Computed values

Within PBEsol ΔSCF on HSE06 geometries, an O atom (bonded to 2 Si at 1.64 Å with an angle of 134°; 3.1 Å from the defect's centre; 0.8 Å into the amorphous SiO2 from the Si/SiO2 interface at the channel's upper face) at interstitial H (charge -1; 2.2 Å into the amorphous SiO2 from the Si/SiO2 interface at the channel's upper face) in a stack of HfO$_2$/SiO$_2$ gate stack on Si(001) (remark: atoms' shifts narrowly missed their lab check; one small model of the interface; includes a wider rearrangement of the stack) is found to have a ΔBE of O 1s (reference: mean line inside the a-SiO$_2$ on top of the channel, defect absent) of -0.56 eV, an initial-state part of the O 1s shift (relative to the mean line inside the amorphous SiO2 on the channel's upper face without the defect) of 0.02 eV and a final-state (screening) part of the O 1s shift (relative to the mean line inside the amorphous SiO2 on the channel's upper face without the defect) of -0.58 eV.